Simulation summary

compound & space group & system & method & result \\
\hline
NaZnAs & P$\bar{6}$m2 & - & LDA & average DOS within approximately ±0.2 eV of the Fermi level 0.029 states/eV per atom \\
CuAuSn & R$\bar{3}$m & using the CuInSn cell parameters & r2SCAN+SOC & average DOS within approximately ±0.2 eV of the Fermi level 0.374 states/eV per atom \\
AlB2-type ZrB$_2$ & - & shear strain of +4.5% between the [11$\bar{2}$0] and [1$\bar{1}$00] directions & LDA & average DOS within approximately ±0.2 eV of the Fermi level 0.101 states/eV per atom \\
TaC2 & P6/mmm & - & HSE06 & average DOS within approximately ±0.2 eV of the Fermi level 0.370 states/eV per atom; mean carrier speed at the Fermi energy 9.228 10⁵ m/s \\